Calculated properties

Task: estimate the r2SCAN+rVV10 result for Y6AlSb2 (space group P-62m).
Answer: computed VBM–CBM gap 0.00 eV

Q: What does HSE06 hybrid DFT give for cubic ScCoRuSi (space group F-43m)?
A: The computed VBM–CBM gap is 0.15 eV.

Task: estimate the HSE06 hybrid DFT result for triclinic C6H6CdINO3 (space group P-1).
Answer: computed VBM–CBM gap 4.27 eV

Task: estimate the r2SCAN meta-GGA result for tetragonal CrRh2Ir (space group P4/mmm).
Answer: computed VBM–CBM gap 0.00 eV